DFT results

Calculations on strontium nitride in C2/m with HSE06 yield a calculated band gap of 1.60 eV.